Calculations on Sc2SeTe2 (No. 166) with r2SCAN+rVV10 yield a shear modulus (Hill average) of 22.42 GPa, a Young's modulus (Hill average) of 54.72 GPa, an elastic constant C11 of 88.55 GPa, an elastic constant C12 of 20.86 GPa and an elastic constant C13 of 12.17 GPa.
Calculations on MnNb8 (No. 139) with AM05 yield a density of states within about 0.2 eV of the Fermi level of 1.201 states/eV per atom.